Within MACE-MPA-0 (machine-learned potential), NbWRuCo5 intermetallic (Pmm2, no. 25) is found to have a G_Hill of 128.0 GPa, a Young's modulus (Voigt–Reuss–Hill average) of 328.5 GPa, a VRH Poisson's ratio of 0.283, a longitudinal sound velocity vl (polycrystalline) of 6.141 km s⁻¹, a vt (polycrystal) of 3.378 km s⁻¹ and a θD from elastic constants of 483.8 K. Within MACE-MPA-0 (machine-learned potential), CdCuGe2As4 (I-4, no. 82) is found to have a G_Hill of 20.65 GPa, a Young's modulus (Voigt–Reuss–Hill average) of 55.30 GPa, a stiffness matrix element C11 of 76.24 GPa, a stiffness matrix element C12 of 52.44 GPa, a stiffness matrix element C13 of 47.03 GPa and a stiffness matrix element C33 of 70.90 GPa. Within PET-OMat-S (machine-learned potential), SrPtCuZn intermetallic (R3m, no. 160) is found to have a G_Hill of 23.09 GPa, a Young's modulus (Voigt–Reuss–Hill average) of 60.29 GPa, a stiffness matrix element C11 of 122.3 GPa, a stiffness matrix element C12 of 60.08 GPa, a stiffness matrix element C13 of 15.24 GPa and a stiffness matrix element C33 of 72.90 GPa. Cr2CdGeO6 (R3, no. 146) (on the lattice of CdCr2SnO6) was studied in DFT (PBEsol), where its G_Hill equals 77.68 GPa, its Young's modulus (Voigt–Reuss–Hill average) equals 199.5 GPa, its stiffness matrix element C11 equals 279.2 GPa, its stiffness matrix element C12 equals 118.3 GPa, its stiffness matrix element C13 equals 93.79 GPa and its stiffness matrix element C33 equals 227.2 GPa. Within PET-OMat-S (machine-learned potential), SnIn2GeTe4 (P2/m, no. 10) is found to have a G_Hill of 18.69 GPa, a Young's modulus (Voigt–Reuss–Hill average) of 48.87 GPa, a VRH Poisson's ratio of 0.307, a longitudinal sound velocity vl (polycrystalline) of 3.255 km s⁻¹, a vt (polycrystal) of 1.717 km s⁻¹ and a θD from elastic constants of 182.9 K. Pd3Al intermetallic (Pm-3m, no. 221) (on the lattice of Pd3Sn) was studied in PET-OMAD-S (machine-learned potential), where its G_Hill equals 32.32 GPa, its Young's modulus (Voigt–Reuss–Hill average) equals 88.72 GPa, its stiffness matrix element C11 equals 136.9 GPa, its stiffness matrix element C12 equals 105.7 GPa, its stiffness matrix element C44 equals 52.37 GPa and its VRH Poisson's ratio equals 0.373. Within DFT (PBEsol), Rb2ReF6 (rubidium rhenium fluoride) (P-3m1, no. 164) is found to have a G_Hill of 12.97 GPa, a Young's modulus (Voigt–Reuss–Hill average) of 33.45 GPa, a stiffness matrix element C11 of 47.08 GPa, a stiffness matrix element C12 of 18.11 GPa, a stiffness matrix element C13 of 17.06 GPa and a stiffness matrix element C33 of 40.06 GPa. Within SevenNet-l3i5 (machine-learned potential), Ti3TaCo4 intermetallic (P4/mmm, no. 123) is found to have a G_Hill of 21.22 GPa, a Young's modulus (Voigt–Reuss–Hill average) of 61.18 GPa, a stiffness matrix element C11 of 196.3 GPa, a stiffness matrix element C12 of 166.8 GPa, a stiffness matrix element C13 of 161.2 GPa and a stiffness matrix element C33 of 198.3 GPa. Within MACE-MPA-0 (machine-learned potential), AlTe (Fm-3m) is found to have a G_Hill of 24.39 GPa, a Young's modulus (Voigt–Reuss–Hill average) of 59.92 GPa, a stiffness matrix element C11 of 93.25 GPa, a stiffness matrix element C12 of 8.49 GPa, a stiffness matrix element C44 of 16.56 GPa and a VRH Poisson's ratio of 0.228. Mn4CoRh7Al4 intermetallic (P-43m, no. 215) was studied in SevenNet-0 (machine-learned potential), where its G_Hill equals 49.70 GPa, its Young's modulus (Voigt–Reuss–Hill average) equals 138.0 GPa, its stiffness matrix element C11 equals 240.4 GPa, its stiffness matrix element C12 equals 187.6 GPa, its stiffness matrix element C44 equals 75.79 GPa and its VRH Poisson's ratio equals 0.388. Mo3Pt5 intermetallic (P4/mmm, no. 123) was studied in PET-OMat-S (machine-learned potential), where its G_Hill equals 104.2 GPa, its Young's modulus (Voigt–Reuss–Hill average) equals 273.3 GPa, its stiffness matrix element C11 equals 415.8 GPa, its stiffness matrix element C12 equals 110.2 GPa, its stiffness matrix element C13 equals 192.6 GPa and its stiffness matrix element C33 equals 358.3 GPa. Within PET-MAD-S 1.6 (machine-learned potential), CsNa2NbO4 (cesium sodium niobium oxide) (I-42m, no. 121) is found to have a G_Hill of 17.62 GPa, a Young's modulus (Voigt–Reuss–Hill average) of 46.50 GPa, a stiffness matrix element C11 of 82.61 GPa, a stiffness matrix element C12 of 33.81 GPa, a stiffness matrix element C13 of 25.55 GPa and a stiffness matrix element C33 of 59.24 GPa. MgHg2STe2 (P3m1) was studied in PET-MAD-S 1.6 (machine-learned potential), where its G_Hill equals 14.19 GPa, its Young's modulus (Voigt–Reuss–Hill average) equals 38.41 GPa, its stiffness matrix element C11 equals 65.30 GPa, its stiffness matrix element C12 equals 33.08 GPa, its stiffness matrix element C13 equals 29.82 GPa and its stiffness matrix element C33 equals 76.04 GPa. CaTiH4 (calcium titanium hydride) (R-3m, no. 166) (on the lattice of SrTiH4) was studied in MACE-MPA-0 (machine-learned potential), where its G_Hill equals 37.10 GPa, its Young's modulus (Voigt–Reuss–Hill average) equals 83.94 GPa, its stiffness matrix element C11 equals 82.66 GPa, its stiffness matrix element C12 equals 13.88 GPa, its stiffness matrix element C13 equals 12.46 GPa and its stiffness matrix element C33 equals 99.49 GPa. Within DFT (PBEsol), Rb2O (rubidium oxide) (Pnma, no. 62) (on the lattice of K2O) is found to have a G_Hill of 19.90 GPa, a Young's modulus (Voigt–Reuss–Hill average) of 53.38 GPa, a VRH Poisson's ratio of 0.341, a longitudinal sound velocity vl (polycrystalline) of 3.972 km s⁻¹ and a vt (polycrystal) of 1.950 km s⁻¹. Hg2PbSeTe2 (I4/mmm, no. 139) was studied in MACE-MPA-0 (machine-learned potential), where its G_Hill equals 10.91 GPa, its Young's modulus (Voigt–Reuss–Hill average) equals 29.29 GPa, its stiffness matrix element C11 equals 63.83 GPa, its stiffness matrix element C12 equals 39.03 GPa, its stiffness matrix element C13 equals 21.45 GPa and its stiffness matrix element C33 equals 27.54 GPa.